Simulation summary

At the r²SCAN+rVV10 level, a (110) superlattice of rutile TiO2 and SiO2 (3 and 1 cation planes in turn, stress-free, space group Pmma) (remark: not checked against measurements; functionals give different space groups) shows an average Ti bond length of 1.934 Å, a smallest nearest-neighbor distance around Ti of 1.910 Å, an ECoN(Ti) of 6, a maximum deviation of titanium from its ideal crystallographic position of 0.10 Å, an average Si bond length of 1.820 Å and a smallest nearest-neighbor distance around Si of 1.756 Å.